Calculated properties

According to PBE0-D3(BJ) on a saddle from the learned potential OrbMol-v2, the gas-phase protolysis Ti(N(CH3)2)3Cp + HCl → Ti(N(CH3)2)3Cl + CpH (remark: not checked against measurements; DFT didn't confirm this saddle) has an electronic energy of the singlet transition state relative to the separated reactants of 81.2 kJ/mol.

According to ωB97X-D3(BJ), the TS of the oxidative addition Pt(PF3)3(g) + CH4(g) → PtH(CH3)(PF3)3(g) (singlet-state reaction) has a distance between the C and H atoms of the bond being broken of 1.71 Å, a C-H Mayer bond order (breaking bond) of 0.34, a d(Pt–C) of the forming bond of 2.24 Å, a forming-bond Pt-C Mayer BO of 0.58, a d(Pt–H) of the forming bond of 1.60 Å and a forming-bond Pt-H Mayer BO of 0.59.

At the r²SCAN on HSE06 geometries level, a Ti_Mg-Vac_O pair in MgO (Fm-3m, #225) (charge 0, spin 1, about C4v symmetry, nucleus: Mg with 5 O at 2.09 to 2.12 Å, 2.9 Å from the atom with the most spin, mean of 4 alike) shows a ²⁵Mg quadrupolar coupling constant C_Q of -1.46 MHz and a net unpaired spin inside the atomic Voronoi polyhedron of 0.044 electrons.

At the r2SCAN level, the point defect Rh_Hf in ordered Hf0.5Zr0.5O2 (Pc, #7) (net magnetization 0 μB (q = -1), 1 μB (q = -2)) (remark: such barriers missed their lab check, and real ones can be far lower) shows a Marcus barrier for electron capture in charge state -1 of 0.02 eV.

At the PBEsol on HSE06 geometries level, the point defect Ir_Zn in wurtzite ZnO (P6_3mc, #186) (charge +2, spin 1/2, about Cs symmetry, nucleus: Ir with 5 O at 1.92 to 2.07 Å, part of the defect and with the most spin) (remark: sensitive to the k-mesh) shows a net unpaired spin inside the atomic Voronoi polyhedron of 0.445 electrons.

At the LAK on r²SCAN geometries level, a Zn atom (bonded to 3 O; to 4 O without the defect; 2.71 Å from the defect) at an O vacancy holding one H (charge +1; as H on metal; the missing O was bonded to 4 Zn; nearest metals Zn at 1.8 Å, Zn at 2.1 Å, Zn at 2.7 Å, Zn at 2.8 Å and Ga at 3.5 Å) in amorphous In-Ga-Zn oxide (In:Ga:Zn = 1:3:6) (remark: such values missed their lab check; a learned potential made the glass) shows a nuclear quadrupole coupling constant C_Q of ⁶⁷Zn of 51.0 MHz.

At the r²SCAN-D4//ωB97X-D3(BJ) level, the reactant complex of the gas-phase protolysis Ta(N(CH3)2)5 + CH3CH(CH3)OH → Ta(CH3CH(CH3)O)(N(CH3)2)4 + HN(CH3)2 (singlet spin state) (remark: not checked against measurements) shows an enthalpy at 298 K with respect to the infinitely separated reactants of -32.9 kJ/mol.

According to transition-state theory on RPBE with r²SCAN+rVV10's prefactor, an isolated Cu adatom on strained Al(111) (in-plane ε_xx = ε_yy = −3%) (remark: not checked against measurements; only a scale, as the barrier is under 3 kT) has a single-path hopping rate in the most favorable direction at 25 °C of 4.3e+11 s⁻¹, a single-path hopping rate in the most favorable direction at 100 °C of 6e+11 s⁻¹, a single-path hopping rate in the most favorable direction at 250 °C of 8.7e+11 s⁻¹ and a single-path hopping rate in the most favorable direction at 400 °C of 1.1e+12 s⁻¹.

According to optB88-vdW//rev-vdW-DF2, the reaction SiH3Cl* → SiH3* + Cl* on Si-terminated MnP-type RhSi(011) (axes b < a < c) precovered with 8.8 Cl per nm² (1.58 nm² cell) (remark: the same calculation in rev-vdW-DF2 missed its lab check on clean surfaces' barriers; it binds differently on the clean surface; the clean surface's value is doubtful) has an E_TS(covered) − E_TS(clean), both relative to the gas phase of 1.78 eV.

According to r²SCAN+rVV10, the Ru_4 cluster on α-cristobalite SiO2(101) (2.4 OSiMe3/nm², 2.4 OH/nm²) (lowest-energy flat-lying configuration) (remark: may include a change of the surface itself; an atom lies within the surface; the flat form isn't level) has a closest Ru···Ru contact within the cluster of 2.22 Å, a minimum distance to surface H atoms of 2.06 Å, a total Bader charge of the cluster of 0.19 e, a net Hirshfeld spin moment of the cluster of 0.0 μB and a cluster–substrate binding energy excluding the relaxation of the detached cluster (positive = bound) of 2.23 eV.

At the HISS level, a Si dangling bond (backed by two Si and one Ge) with added H near the interface of SiO2 on Si0.5Ge0.5(001) strained to Si (z = 0.8 Å into Si0.5Ge0.5, with z = 0 at interface 2) (remark: one site in one model; shallow levels aren't counted; a lower structure may be missing) shows a stable charge from the valence band maximum to the conduction band minimum of Si0.5Ge0.5 of 0.00 e.

According to LAK on r²SCAN geometries, an O atom (bonded to 3 Ga; 3.44 Å from the defect) at an O vacancy (charge +2; the missing O was bonded to 2 In and 2 Ga; nearest metals Ga at 1.7 Å, Ga at 2.2 Å, In at 2.5 Å, In at 2.9 Å and Ga at 3.1 Å) in amorphous indium gallium oxide with an atomic In:Ga ratio of 1:5 (remark: such values missed their lab check; a learned potential made the glass; includes a lasting rearrangement of the glass) has a C_Q(¹⁷O) of 5.68 MHz.

According to r²SCAN + a Boltzmann size-effect model, CaAg2 (Imma, #74) (monocrystalline with (011) top facet, current flow along [100], zero surface specularity) (remark: not checked against measurements; its bulk resistivity comes from a calculation that missed its lab check) has a 295 K resistivity of a square nanowire, 5 nm × 5 nm cross-section of 23.6 μΩ-cm, a 295 K resistivity of a square nanowire, 10 nm × 10 nm cross-section of 14.7 μΩ-cm and a 295 K resistivity of a square nanowire, 20 nm × 20 nm cross-section of 10.2 μΩ-cm.

According to HSE06 on r²SCAN geometries, a Zn atom (bonded to 5 O; to 4 O without the defect; 2.68 Å from the defect) at an O vacancy (charge +2; the missing O was bonded to 2 In and 2 Zn; nearest metals Zn at 2.2 Å, In at 2.5 Å, In at 2.6 Å, Zn at 2.7 Å and Zn at 3.1 Å) in amorphous indium zinc oxide with an atomic In:Zn ratio of 1:2 (remark: such values missed their lab check; a learned potential made the glass) has a nuclear quadrupole coupling constant C_Q of ⁶⁷Zn of -23.1 MHz.

At the harmonic transition-state theory on RPBE//rev-vdW-DF2 level, the Rh(acac)(CO)2* → Rh(acac)(CO)* + CO* step on Rh(111) with 5.1 C2H5 per 100 Å² preadsorbed (1.57 nm² cell, acac: acetylacetonate) (remark: may be too fast, as any rise to the separated fragments isn't counted) shows a log10 of the reactive uptake coefficient at 300 °C, excluding site blocking by the layer of -22.5.

According to r²SCAN ΔSCF on r²SCAN+rVV10 geometries, an O atom (in C9H21O3Ti; bonded to C and Ti; one of 2 alike) of the adsorbed product of the step O-H* + Ti(OiPr)4 → O-Ti(OiPr)3* + iPrOH on hydroxylated monoclinic ZrO2(001), with 7.5 bridging OH per nm² (coverage 0.93 per nm²) (remark: its lab check passed, but had no case like this; the product may have lower forms) has a BE(O 1s) relative to E_vac of the surface prior to adsorption (single-line experimental calibration) of 535.81 eV, an O 1s core-level shift with respect to the substrate line of 0.79 eV, an O 1s core-level shift excluding final-state screening, relative to the same line of the substrate of 0.28 eV and an O 1s core-level shift from the substrate line (final-state part only) of 0.51 eV.

According to r²SCAN ΔSCF on r²SCAN+rVV10 geometries, an N atom (in C8H23HfN4; bonded to 2 C and Hf; N-C 1.45 to 1.46 Å, N-Hf 2.07 Å; one of 2 alike) of reacted Hf(NMe2)4 (split into C8H23HfN4 (on C) and H (on C)) on hydrogen-free diamond(100) (2×1) symmetric-dimer surface (at a coverage of 0.99/nm²) (remark: its lab check passed, but had no case like this; other products may be lower) has a BE(N 1s) relative to E_vac of the surface prior to adsorption (single-line experimental calibration) of 402.71 eV.

According to r²SCAN with HSE06 band edges, interstitial Fe in ferroelectric LiTaO3 (R3c) (in the growth that favours it most, with chemical potentials relative to the elements of 0 eV for Fe) (remark: a lower state may be missing; the guest may have taken a host atom's site; not checked against measurements) has a formation energy in the +3 charge state with the Fermi level at the valence band maximum of -9.02 eV, a formation energy in the +2 charge state with the Fermi level at the valence band maximum of -5.73 eV, a formation energy in the +1 charge state with the Fermi level at the valence band maximum of -1.24 eV and a midgap formation energy of -0.86 eV.

According to r2SCAN, an O atom (bonded to 4 In; 2.45 Å from the defect) at interstitial H (charge +1; as a hydroxyl; nearest metals In at 2.5 Å, In at 2.6 Å, In at 2.7 Å, In at 2.8 Å and In at 3.2 Å) in amorphous indium zinc oxide with an atomic In:Zn ratio of 5:1 (remark: not checked against measurements; a learned potential made the glass; without the cell's charged background, about 0.2 eV higher per unit of positive charge; with the core hole its sign may differ) has an initial-state chemical shift of the O 1s binding energy from its mean in the defect-free film of -0.09 eV and an initial-state ΔBE(O 1s) vs. the same atom without the defect of 0.02 eV.

At the HSE06 level, In-site As near the HfO2/InAs(001) interface with indium-terminated InAs (3.5 Å into the InAs from interface 2, the lower cation-terminated (001) face of InAs against HfO2, at a site bonded to 4 As) (remark: one site in one model; one charge is only metastable; this method missed its lab check) shows a thermodynamic charge-state transition energy (+2/0) measured from the valence band top of amorphous HfO2 of 2.64 eV, a CTL (+2/0) depth below the a-HfO2 CBM of 2.91 eV, an E(+1/0) − E_V, with E_V of InAs of 0.46 eV, a depth of the (+1/0) level below the InAs conduction band minimum of -0.21 eV, a thermodynamic charge-state transition energy (+1/0) measured from the valence band top of amorphous HfO2 of 2.58 eV and a CTL (+1/0) depth below the a-HfO2 CBM of 2.98 eV.

According to HSE06 ΔSCF on r²SCAN+rVV10 geometries, a surface Si atom (bonded to H and 2 Si, and to Ge of the adsorbate; 1.5 Å below the adsorbate-free surface's top heavy atom) beside reacted GeCl4 (split into Cl3Ge (on Si) and Cl (on Si)) on Si(100)-(2×1), with one OH and one H on each dimer, and every OH on the same side of the row (coverage 0.85 per nm²) (remark: its lab check passed, but had no case like this; the surface is metastable, as it has a lower form; includes a rearrangement of the slab; other products may be lower) has a BE(Si 2p3/2) relative to E_vac of the surface prior to adsorption (single-line experimental calibration) of 104.35 eV and a Si 2p3/2 core-level shift with respect to the substrate line of 0.67 eV.

According to r2SCAN, nitrogen trapped by the titanium vacancy in TiB2 (P6/mmm, #191) (nearest neighbors of N: 2 B) (remark: not checked against measurements) has an interstitial N–vacancy binding energy without zero-point correction (positive = attractive) of 1.84 eV and an interstitial N–vacancy binding energy including zero-point energy (positive = attractive) of 1.87 eV.

At the HSE06-D3(BJ)//r²SCAN+rVV10 level, the reaction GaCl(g) + H* → GaHCl* (insertion in a surface bond) at a surface N atom on hydrogen-covered AlN(000-1) (top layer 75% H-covered, surface cell of 1.00 nm²) (remark: not checked against measurements) shows an activation energy E_a measured from the adsorbed state of 1.86 eV, an E_TS relative to the separated reactants of 0.26 eV and an energy barrier in the reverse direction of 1.31 eV.

According to HSE06 on r²SCAN geometries, an O atom (neighbours Zn at 2.00 Å (which has 3 O), Zn at 2.10 Å (4 O), In at 2.12 Å (3 O), In at 2.21 Å (6 O); 2.72 Å from the defect) at an O vacancy holding one H (charge 0; as H on metal; the missing O was bonded to 2 In and 2 Zn; nearest metals In at 1.9 Å, Zn at 2.2 Å, In at 2.3 Å, Zn at 2.3 Å and In at 3.3 Å) in amorphous InGaZnO_x (In/Ga/Zn molar ratio 4/2/3) (remark: not checked against measurements; a learned potential made the glass; this form is never the stable one in HSE06) has a contact hyperfine parameter for O-17 of -35.0 MHz, a principal ¹⁷O HFCC (smallest in magnitude) of -27.1 MHz, a ¹⁷O HFC tensor principal value of intermediate magnitude of -27.3 MHz and a ¹⁷O hyperfine coupling A_zz (largest-magnitude principal value) of -50.6 MHz.

According to HSE06, interstitial N near the interface of SiO2 on Si3N4 (1.1 Å into the amorphous SiO2 from interface 2, bonded to 1 N + 1 Si at charge +1, bonded to 3 Si at charge -3) (remark: one site in one model; a metastable level; its depth differs with its charge; this method missed its lab check) has a thermodynamic charge-state transition energy (+1/0) measured from the valence band top of amorphous Si3N4 of 0.78 eV, a CTL (+1/0) depth below the a-Si3N4 CBM of 3.66 eV, a thermodynamic charge-state transition energy (+1/0) measured from the valence band top of amorphous SiO2 of 3.12 eV and a CTL (+1/0) depth below the a-SiO2 CBM of 4.36 eV.

According to r²SCAN+rVV10, an N atom (bonded to 2 C and Si; one of 3 alike) of intact adsorbed SiH(NMe2)3 on bare C54-TiSi2(001) (coverage 0.64 per nm²) (remark: the thin slab distorts; the surface is metastable, as it has a lower form) has a r(N-C) of 1.45 Å, a r(N-Si) of 1.70 Å and a vertical distance above the highest heavy atom of the adsorbate-free surface of 3.6 Å.

At the r²SCAN+rVV10 level, the 6-cation-layer unsupported (101) slab of anatase TiO2 (space group I41/amd) (2 Sc_Ti and 1 V_O in a bare 2×1 cell of 39 Å², dopants in the first subsurface cation layer) (remark: not checked against measurements) shows a mean CN_eff(Sc) of 5.45, a mean Sc bond distance of 2.047 Å, an average Bader charge on the scandium atoms of 2.09 e, a Sc–Sc nearest-neighbour separation of 3.06 Å, a separation of the closest Sc–V_O pair of 1.90 Å and a mean bond-vector change far from the dopant atoms of 0.03 Å.

According to RPBE//r²SCAN+rVV10, the ligand transfer F* + B(CH3)3 → CH3* + BF(CH3)2, which hands CH3 to a top Zn atom (originally bonded to 5 F) on ZnF2(110) (1.65 nm² cell) (remark: r2SCAN+rVV10 missed its lab check on barriers) has an E_a from the adsorbed state of 0.89 eV, a TS energy relative to separated reactants of 1.33 eV, an energy barrier of the back reaction from the adsorbed products of 0.65 eV and an E_a,overall (largest rise from any state to a later one, incl. desorption) of 1.33 eV.

At the RPBE//r²SCAN+rVV10 level, the reaction La* + 3 Cl* + 2 Htfac(g) → La vacancy + LaCl(tfac)2(g) + 2 HCl(g) (tfac = trifluoroacetylacetonate) at a top La atom (originally bonded to 8 Cl) on LaCl3(10-10) surface (A = 1.96 nm² per surface cell) (remark: r2SCAN+rVV10 missed its lab check on which materials etch) shows an energy change of the overall reaction per etched atom of 1.67 eV.

According to rev-vdW-DF2, solid Os(C10H16)(cod) (C10H16 has SMILES C=C[CH-]CCC(C)=C([CH2-])C) (molecular crystal, space group Pbca, 8 formula units per primitive cell, hypothetical packing copied from the Ru analogue) (remark: this method missed its lab check on differences between like compounds; this functional's sublimation energies depend on the pseudopotentials) has a vibrationless sublimation energy Δ_subE at 0 K of 117.1 kJ/mol, an approximate solid-to-gas enthalpy change at 298 K (static energy change − 2RT) of 112.2 kJ/mol, a negative of the intermolecular lattice energy of 120.1 kJ/mol and a negative of the monomer deformation energy in the crystal (−E_def) of -2.9 kJ/mol.

According to LAK on r²SCAN geometries, a Zn atom (bonded to 4 O and 1 H; to 4 O without the defect; 1.76 Å from the defect) at interstitial H (charge -1; as H on metal; nearest metals Zn at 1.6 Å, Zn at 1.8 Å, Zn at 3.1 Å, Zn at 3.2 Å and Ga at 3.3 Å) in amorphous gallium zinc oxide with an atomic Ga:Zn ratio of 1:5 (remark: such values missed their lab check; a learned potential made the glass; usually not the lowest form at this charge) has a nuclear quadrupole coupling constant C_Q of ⁶⁷Zn of 20.0 MHz.

According to PBEsol on rescaled r²SCAN geometries, a free-standing 2.29 nm thick (110) film of PtAl2 (Fm-3m) (11 atomic layers, 300 K, current along [1-10]) (remark: not checked against measurements) has a ballistic conductance per unit width G/W of 20.8 G₀/nm, a Sharvin conductance per unit cross section G_Sh/A of 0.702 ×10¹⁵ S/m², a ballistic conductance per unit area normalised by its bulk value of 0.789 and a (σ/τ)/(σ/τ)_bulk at equal constant τ of 0.613.